Computed values

When barium orthogermanate (Ba<sub>2</sub>GeO<sub>4</sub>) in I4/mmm, No. 139 is calculated with hybrid DFT (HSE06), the formation energy is -2.39 eV per atom.
When the zirconium titanium nitride Zr<sub>3</sub>TiN<sub>4</sub> in I4/mmm, No. 139 is calculated with DFT-PBEsol, the formation energy is -1.88 eV per atom.
When the magnesium silver gold oxide Mg<sub>2</sub>AgAuO<sub>4</sub> in Cmmm, No. 65 is calculated with DFT-PBEsol, the formation energy is -1.42 eV per atom.
We ran N12 on the lead cadmium zinc selenide PbCd<sub>2</sub>ZnSe<sub>4</sub> in Cm, No. 8 (remark: doubtful: it includes the strain energy of another functional's geometry) and found that its formation energy is -0.45 eV per atom.
We ran BEEF-vdW on Cd4MgZn3S2Te6 in Cm (remark: doubtful: it includes the strain energy of another functional's geometry) and found that its formation energy is -0.53 eV per atom.
We ran DFT (r2SCAN) on Ti2WGa2 in P4/mbm and found that its formation energy is -0.36 eV per atom.
When Ti4Ru3 in R-3 is calculated with r²SCAN+SOC (remark: doubtful: it includes the strain energy of another functional's geometry), the formation energy is -0.70 eV per atom.
We ran vdW-DF2 on Ba<sub>3</sub>Mg<sub>2</sub>Zn intermetallic in P4/mmm, No. 123 (remark: doubtful: it includes the strain energy of another functional's geometry) and found that its formation energy is -0.18 eV per atom.
When the chromium osmium sulfide Cr<sub>3</sub>OsS<sub>4</sub> in P-1, No. 2 is calculated with DFT (r2SCAN), the formation energy is -0.37 eV per atom.
When Mo2WPt6Cu3 in Cmmm is calculated with MACE-MPA-0 (machine-learned potential), the formation energy is -0.27 eV per atom.
When the hafnium molybdenum nitride HfMoN<sub>2</sub> in Pnma, No. 62 is calculated with hybrid DFT (HSE06) (remark: doubtful: it includes the strain energy of another functional's geometry), the formation energy is -1.15 eV per atom.
When Co3NiGe8 in C2 is calculated with PET-OMat-S (machine-learned potential), the formation energy is -0.16 eV per atom.
When Ni<sub>6</sub>CoPt intermetallic in P-6m2, No. 187 is calculated with DFT (LDA) (remark: doubtful: it includes the strain energy of another functional's geometry), the formation energy is 0.03 eV per atom.
When AlGaGe<sub>2</sub>S<sub>6</sub> in P312, No. 149 is calculated with rev-vdW-DF2, the formation energy is -0.63 eV per atom.
When YAgS2 in P-421m is calculated with MS1 (remark: doubtful: it includes the strain energy of another functional's geometry), the formation energy is -1.43 eV per atom.
We ran DFT (r2SCAN) on MnFeAu<sub>4</sub>Pd<sub>3</sub> intermetallic in Cm, No. 8 and found that its formation energy is -0.20 eV per atom.
When the magnesium zinc tungsten nitride Mg<sub>3</sub>ZnW<sub>4</sub>N<sub>8</sub> in C2/m, No. 12 is calculated with DFT-PBEsol, the formation energy is -0.92 eV per atom.
We ran DFT-PBEsol on Co<sub>2</sub>Pt<sub>3</sub>Ni intermetallic in P-3m1, No. 164 and found that its formation energy is -0.04 eV per atom.
When Rh5Co7 in P3m1 is calculated with BLYP (remark: doubtful: it includes the strain energy of another functional's geometry), the formation energy is 0.12 eV per atom.
We ran DFT-PBEsol on CaLa<sub>2</sub>Cu<sub>3</sub> intermetallic in P4/mmm, No. 123 and found that its formation energy is -0.07 eV per atom.
We ran hybrid DFT (HSE06) on the cobalt aluminum silicide CoAl<sub>2</sub>Si<sub>2</sub> in C2/m, No. 12 (remark: doubtful: it includes the strain energy of another functional's geometry) and found that its formation energy is -0.18 eV per atom.
We ran DFT (LDA) on TiWSi in Pnma (remark: doubtful: it includes the strain energy of another functional's geometry) and found that its formation energy is -0.60 eV per atom.
When AsScTeY in Cm, No. 8 is calculated with hybrid DFT (HSE06), the formation energy is -1.62 eV per atom.
When BaBiCaCdP in Cmc2<sub>1</sub>, No. 36 is calculated with SevenNet-0 (machine-learned potential), the formation energy is -0.86 eV per atom.